DFT results

With hybrid DFT (HSE06), we obtain for O interstitial in amorphous In-Ga-O (In:Ga = 1:5) (site hosting a peroxo group at defect charge 0, each O bound to two Ga (2.00, 2.09 Å for one and 1.87, 1.99 Å for the other), Fermi level at the bottom of the conduction band, with respect to 1/2 O2) (remark: a learned potential made the glass; not checked against measurements, and a related check on crystals missed; one site in one model; includes a lasting rearrangement of the glass) a ΔEf (charge 0) of 1.13 eV.

With DFT (r2SCAN), we obtain for F interstitial in amorphous In-Zn-O (In:Zn = 2:1) (site where it relaxes to a fluoride ion in the -1 charge state, d(F–Zn) = 2.07, 2.08, 2.24 Å, EF = EC, μ_F = ½E(F2)) (remark: a learned potential made the glass; not checked against measurements; one site in one model) a ΔEf (charge -1) of -2.79 eV.